Computed values

Crystal, Symmetry, Case, Functional, Remark, Result
NiAs-type NbS, P63/mmc, r2SCAN structure, LAK + Boltzmann transport with a constant relaxation time, the same calculation in r2SCAN missed its lab check on Hall coefficients for a constant mean free path; the lattice has imaginary phonons at 295 K in one or more functionals, "weak-field ordinary Hall coefficient at 295 K with the magnetic field along the a axis -2.53 ×10⁻¹⁰ m³/C; 295 K low-field ordinary Hall coefficient (B along c, electrons negative, holes positive) -1.08 ×10⁻¹⁰ m³/C; ordinary Hall coefficient R0 in the weak-field limit at 295 K, averaged over directions (negative for electron-like carriers) -2.05 ×10⁻¹⁰ m³/C"
PbTaSe2, #187, r2SCAN structure, HSE06 + Boltzmann transport with a constant relaxation time, the same calculation in r2SCAN missed its lab check on Hall coefficients for a constant mean free path; the lattice has imaginary phonons at 295 K in one or more functionals; a component's sign depends on the scattering that is assumed; so anisotropic that a polycrystal's value can lie far from the mean, "weak-field ordinary Hall coefficient at 295 K with the magnetic field along the a axis 1.77 ×10⁻¹⁰ m³/C; 295 K low-field ordinary Hall coefficient (B along c, electrons negative, holes positive) -0.678 ×10⁻¹⁰ m³/C; ordinary Hall coefficient R0 in the weak-field limit at 295 K, averaged over directions (negative for electron-like carriers) 0.955 ×10⁻¹⁰ m³/C"
AgO, #131, r2SCAN structure, PBEsol + Boltzmann transport with a constant relaxation time, the same calculation in r2SCAN missed its lab check on Hall coefficients for a constant mean free path, "weak-field ordinary Hall coefficient at 295 K with the magnetic field along the a axis -3.30 ×10⁻¹⁰ m³/C; 295 K low-field ordinary Hall coefficient (B along c, electrons negative, holes positive) 0.900 ×10⁻¹⁰ m³/C; ordinary Hall coefficient R0 in the weak-field limit at 295 K, averaged over directions (negative for electron-like carriers) -1.90 ×10⁻¹⁰ m³/C"
PbTa3S6, #193, r2SCAN structure, LAK + Boltzmann transport with a constant relaxation time, the same calculation in r2SCAN missed its lab check on Hall coefficients for a constant mean free path; so anisotropic that a polycrystal's value can lie far from the mean, "weak-field ordinary Hall coefficient at 295 K with the magnetic field along the a axis 6.86 ×10⁻¹⁰ m³/C; 295 K low-field ordinary Hall coefficient (B along c, electrons negative, holes positive) 15.1 ×10⁻¹⁰ m³/C; ordinary Hall coefficient R0 in the weak-field limit at 295 K, averaged over directions (negative for electron-like carriers) 9.62 ×10⁻¹⁰ m³/C"
SrCd2Ge2, #139, r2SCAN structure, HSE06 + Boltzmann transport with a constant relaxation time, the same calculation in r2SCAN missed its lab check on Hall coefficients for a constant mean free path; the mean Hall coefficient's sign depends on the scattering that is assumed, "weak-field ordinary Hall coefficient at 295 K with the magnetic field along the a axis 9.43 ×10⁻¹⁰ m³/C; 295 K low-field ordinary Hall coefficient (B along c, electrons negative, holes positive) 4.59 ×10⁻¹⁰ m³/C; ordinary Hall coefficient R0 in the weak-field limit at 295 K, averaged over directions (negative for electron-like carriers) 7.81 ×10⁻¹⁰ m³/C"
TaOsTe4, Pmn21, "r2SCAN structure, axes a < b < c", r2SCAN + spin-orbit coupling + Boltzmann transport with a constant relaxation time, "the same calculation in r2SCAN missed its lab check on Hall coefficients for a constant mean free path; without dispersion, so weakly bound layers or chains may lie too far apart; so anisotropic that a polycrystal's value can lie far from the mean", "weak-field ordinary Hall coefficient at 295 K with the magnetic field along the a axis -12.3 ×10⁻¹⁰ m³/C; ordinary RH (B ∥ b, B → 0, 295 K) 23.2 ×10⁻¹⁰ m³/C; 295 K low-field ordinary Hall coefficient (B along c, electrons negative, holes positive) 3.30 ×10⁻¹⁰ m³/C; ordinary Hall coefficient R0 in the weak-field limit at 295 K, averaged over directions (negative for electron-like carriers) 4.75 ×10⁻¹⁰ m³/C"
LaIr3, #166, r2SCAN structure, HSE06 + Boltzmann transport with a constant relaxation time, the same calculation in r2SCAN missed its lab check on Hall coefficients for a constant mean free path, "weak-field ordinary Hall coefficient at 295 K with the magnetic field along the a axis 3.79 ×10⁻¹⁰ m³/C; 295 K low-field ordinary Hall coefficient (B along c, electrons negative, holes positive) 2.58 ×10⁻¹⁰ m³/C; ordinary Hall coefficient R0 in the weak-field limit at 295 K, averaged over directions (negative for electron-like carriers) 3.38 ×10⁻¹⁰ m³/C"
ScCd3, #194, r2SCAN structure, LAK + Boltzmann transport with a constant relaxation time, the same calculation in r2SCAN missed its lab check on Hall coefficients for a constant mean free path; the mean Hall coefficient's sign depends on the scattering that is assumed, "weak-field ordinary Hall coefficient at 295 K with the magnetic field along the a axis -0.717 ×10⁻¹⁰ m³/C; 295 K low-field ordinary Hall coefficient (B along c, electrons negative, holes positive) 0.534 ×10⁻¹⁰ m³/C; ordinary Hall coefficient R0 in the weak-field limit at 295 K, averaged over directions (negative for electron-like carriers) -0.300 ×10⁻¹⁰ m³/C"
CaPd2Si2, #139, r2SCAN structure, LAK + Boltzmann transport with a constant relaxation time, the same calculation in r2SCAN missed its lab check on Hall coefficients for a constant mean free path; a component's sign depends on the scattering that is assumed, "weak-field ordinary Hall coefficient at 295 K with the magnetic field along the a axis 1.14 ×10⁻¹⁰ m³/C; 295 K low-field ordinary Hall coefficient (B along c, electrons negative, holes positive) -0.361 ×10⁻¹⁰ m³/C; ordinary Hall coefficient R0 in the weak-field limit at 295 K, averaged over directions (negative for electron-like carriers) 0.640 ×10⁻¹⁰ m³/C"
NiSi2, #225, -, r2SCAN + Boltzmann transport with electron-phonon scattering, this method missed its lab check on Hall coefficients for a constant mean free path, low-field ordinary Hall constant at 295 K (positive if hole-like) 3.21 ×10⁻¹⁰ m³/C; phonon-limited Hall mobility μH at 295 K 28 cm² V⁻¹ s⁻¹
Re2C, #194, r2SCAN structure, HSE06 + Boltzmann transport with a constant mean free path, the same calculation in r2SCAN missed its lab check; so anisotropic that a polycrystal's value can lie far from the mean, "weak-field ordinary Hall coefficient at 295 K with the magnetic field along the a axis 0.733 ×10⁻¹⁰ m³/C; 295 K low-field ordinary Hall coefficient (B along c, electrons negative, holes positive) -2.29 ×10⁻¹⁰ m³/C; ordinary Hall coefficient R0 in the weak-field limit at 295 K, averaged over directions (negative for electron-like carriers) -0.274 ×10⁻¹⁰ m³/C"
beta1-NiZn, -, r2SCAN structure, r2SCAN + Boltzmann transport with a constant relaxation time, this method missed its lab check on Hall coefficients for a constant mean free path; so anisotropic that a polycrystal's value can lie far from the mean, "weak-field ordinary Hall coefficient at 295 K with the magnetic field along the a axis -0.126 ×10⁻¹⁰ m³/C; 295 K low-field ordinary Hall coefficient (B along c, electrons negative, holes positive) 1.31 ×10⁻¹⁰ m³/C; ordinary Hall coefficient R0 in the weak-field limit at 295 K, averaged over directions (negative for electron-like carriers) 0.354 ×10⁻¹⁰ m³/C"